amorphous Si3N4 bearing 4.3 NH2 groups and 4.3 NH groups per square nanometer, surface N atom (bonded to H and 2 Si; donating an H bond to N; 2.2 Å below the surface's top heavy atom; one of 5 alike)
functional: r2SCAN ΔSCF on r2SCAN+rVV10 geometries
remark: its lab check passed, but had no case like this; one small patch, and a learned potential made the glass; the surface is metastable, as it has a lower form
N 1s ionization potential (IP, relative to vacuum, aligned to one experimental line): 401.38 eV
binding energy offset of the nitrogen 1s photoemission peak from the substrate's own peak: 0.36 eV
initial-state contribution to the N 1s core-level shift relative to the substrate peak: 0.12 eV
final-state component of the N 1s CLS (referenced to the substrate line): 0.24 eV

silanol-terminated SiO2 (α-cristobalite, (101) face) with 4.9 single ≡Si–OH sites per nm², N atom (in AlClH2N; bonded to 2 H and Al; accepting an H bond from O) of the adsorbed product of the step O-AlCl2* + NH3 → O-AlCl(NH2)* + HCl (earlier: AlCl3 monomer binds at O-H and loses Cl as HCl), adsorbed at an areal density of 0.61/nm²
functional: PBEsol ΔSCF on r2SCAN+rVV10 geometries
remark: its lab check passed, but had no case like this; the product may have lower forms
EB(N 1s) (adsorbate-free surface E_vac = 0, calibrated to one experimental line): 404.32 eV